DFT results

## PdTe (Imm2)
DFT (r2SCAN) results
CIE L*: 85
color coordinate a*: 0.00
yellowness (b*): 11
CIELAB chroma: 11

## Ni2Rh2Zn (C2/m)
DFT (r2SCAN) results
average QTAIM charge of Ni: 0.10 e
average QTAIM charge of Rh: -0.31 e
average QTAIM charge of Zn: 0.42 e

## Li3Y2PuSe6 (C2/m)
DFT (r2SCAN) results
density-of-states mass of conduction electrons: 13 m_0
conduction band effective density of states N_c at 300 K: 1.1e+21 cm⁻³
gap to the next-higher conduction band in the same spin channel: 0.01 eV
DOS effective mass m*_DOS (holes): 20 m_0
N_v at 300 K: 2.2e+21 cm⁻³
valence-band separation E_v1 − E_v2 within the VBM spin channel: 0.11 eV

## ZrMnGa2 (P4/mmm)
DFT (r2SCAN) results
size of the Mn NMR quadrupolar coupling C_Q: 46.1 MHz
highest zero-field quadrupole resonance frequency of the Mn nuclei: 13.8 MHz
principal EFG component V_zz at the Ga site: 7.88 ×10²¹ V/m²
asymmetry parameter of the electric field gradient at Ga: 0.80
size of the Ga NMR quadrupolar coupling C_Q: 32.6 MHz
highest zero-field quadrupole resonance frequency of the Ga nuclei: 18.0 MHz

## SrMnTaO5 (C2/c)
r²SCAN+U shifted to the HSE06 gap results
589 nm refractive index along an indicatrix axis inclined at 27° to a: 2.07
index of refraction at 589 nm for light polarized 47° from the c-axis: 2.17
real part of the refractive index for E ∥ b at 589 nm: 2.22

## Rb3LiTl4Cl8 (C2/m)
r²SCAN+rVV10 results
E_hull: 75 meV per atom
cohesive energy: 3.16 eV/atom
ρ: 4.47 g/cc
formation energy with SOC: -1.610 eV/atom

## Cu6GeSi (P4/mmm)
DFT (r2SCAN) results
bandwidth of hyperbolic dispersion: 0.00 eV
mean imaginary part of the interband dielectric function from 800 to 2500 nm: 25

## Cs2KVI6 (C2/m)
r²SCAN+U+rVV10 results
hole effective mass along the b axis: 0.79 m_0
hole effective mass along c: 2.0 m_0
m_h* normal to the bc plane: 39 m_0

## LaNiPdSb2 (P4/nmm)
DFT (r2SCAN) results
La 5d contribution to N(E_F) in states per eV per La atom: 0.53
La 4f contribution to N(E_F) in states per eV per La atom: 0.090
Ni 3d contribution to N(E_F) in states per eV per Ni atom: 0.58
Pd 4d contribution to N(E_F) in states per eV per Pd atom: 0.22
Sb 5s contribution to N(E_F) in states per eV per Sb atom: 0.035
Sb 5p contribution to N(E_F) in states per eV per Sb atom: 0.31

## CaAlSiO4F (C2/c)
DFT (r2SCAN) results
second-order elastic constant C44: 53.4 GPa
second-order elastic constant C55: 101 GPa
second-order elastic constant C66: 92.6 GPa
second-order elastic constant C15: 54.4 GPa
second-order elastic constant C25: 7.0 GPa
second-order elastic constant C35: 4.7 GPa

## Fr2NaSbCl6 (Fm-3m)
r²SCAN+rVV10 results
number of 5s electrons per antimony atom in filled states: 2.0
mean energy of the filled antimony 5s states measured from the valence band edge: -6.96 eV
number of 5p electrons per antimony atom in filled states: 1.9
number of 3p electrons per chlorine atom in filled states: 5.6
mean energy of the filled chlorine 3p states measured from the valence band edge: -2.20 eV

## olivine cobalt(III) phosphate
r²SCAN+U results
density-of-states mass of conduction electrons: 11 m_0
conduction band effective density of states N_c at 300 K: 9.3e+20 cm⁻³
gap to the next-higher conduction band in the same spin channel: 0.00 eV
m_h: 6.0 m_0
DOS effective mass m*_DOS (holes): 9.3 m_0
N_v at 300 K: 7.1e+20 cm⁻³

## V3O4F2 (P-1)
r²SCAN+U results
N_v at 300 K: 1.7e+20 cm⁻³
valence-band separation E_v1 − E_v2 within the VBM spin channel: 0.01 eV
energy distance to the opposite-spin VBM: 2.25 eV

## Rb3NpF6 (P21/c)
DFT (r2SCAN) results
effective electron mass at 7° to the ab-plane normal: 0.51 m_0
electron effective mass m_e* at 7° from a: 0.54 m_0
electron effective mass along the b axis: 0.55 m_0

## Ra2YCr3O8 (P4/mmm)
r²SCAN+U results
net magnetization: 0.24 μB per atom

## SrIn2USe4 (P2/m)
r²SCAN+rVV10 results
enthalpy of formation: -1.25 eV/atom

## Ce2PS (I41/amd)
DFT (r2SCAN) results
DOS at the Fermi level: 0.52 per eV per atom

## KPbGaF6 (P312)
DFT (r2SCAN) results
E_hull: 65 meV per atom
cohesive energy: 4.12 eV/atom
ρ: 4.48 g/cc
formation energy with SOC: -2.771 eV/atom

## Th3As2N2 (C2/m)
r²SCAN shifted to the HSE06 gap results
calculated offset of the absorption onset above the band gap: 0.42 eV
energy at which direct absorption first reaches 10 per micrometre: 1.62 eV
absorption coefficient at 589 nm from direct transitions: 21 per μm
ideal solar cell efficiency for a 0.5 μm thick absorber with direct absorption only: 20.3 %

## Ti(SO4)2·2H2O (P21/c)
r²SCAN+rVV10 results
in-plane electron effective mass: 6.9 m_0
density-of-states mass of conduction electrons: 7.8 m_0
conduction band effective density of states N_c at 300 K: 5.5e+20 cm⁻³
splitting between the lowest and second-lowest conduction bands: 0.00 eV
m_h: 5.3 m_0
in-plane hole mass: 4.7 m_0

## Na5AuO4 (C2/m)
r²SCAN + spin-orbit coupling results
valence-band spin-splitting energy: 0.00 meV
spin-splitting parameter α of the valence band: 0.00 eV Å
CB spin splitting: 0.00 meV
linear spin-splitting coefficient of the conduction band: 0.00 eV Å

## Li3Ho2BiSe6 (C2/m)
DFT (r2SCAN) results
average QTAIM charge of Li: 0.91 e
average QTAIM charge of Ho: 1.89 e
average QTAIM charge of Bi: 1.20 e
average QTAIM charge of Se: -1.29 e

## Sr3AgPtO6 (R-3c)
DFT (r2SCAN) results
bulk-to-shear modulus ratio: 2.07
longitudinal wave velocity: 5.10 km s⁻¹
transverse elastic wave velocity v_t: 2.76 km s⁻¹
average elastic wave velocity v_m: 3.08 km s⁻¹
Debye temp.: 379 K
κ_min: 1.0 W/m-K

## BaFeC (P4/nmm)
r²SCAN+rVV10 results
mean imaginary part of the interband dielectric function from 800 to 2500 nm: 20